DFT results

Task: estimate the rev-vdW-DF2 result for CoAgNi (P3m1) (-2.25% strain applied along the [0001] axis) (remark: doubtful).
Answer: cell volume per atom 12.8 A^3/atom

Task: estimate the PBE+D4 result for MgAgB<sub>2</sub> (P-6m2) (under 6 GPa pressure).
Answer: cell volume per atom 11.7 A^3/atom

Q: What does Stillinger-Weber (force field) give for CdHg2Zn2Te5 (Imm2) (+1.5% uniaxial strain along [100])?
A: The cell volume per atom is 31.7 A^3/atom.

Task: estimate the GGA-PBEsol result for Mg<sub>2</sub>SSe (R-3m) (biaxial ε<sub>∥</sub> = -1.2%, (11-20) plane).
Answer: cell volume per atom 18.5 A^3/atom